{"compound": "chalcopyrite AgTlS2", "method": "r2SCAN", "computed E_gap [eV]": 0.0, "expt.": "AgTlS2 (phase not stated): band gap 1.1 eV"}
{"compound": "tetragonal potassium aluminum telluride (KAlTe2)", "space_group": "I4/mcm, tetragonal", "method": "r2SCAN+rVV10", "density ρ [g/cm³]": 4.21, "energy above the convex hull of competing phases [meV/atom]": -84, "crystal binding energy relative to isolated atoms [eV/atom]": 3.37}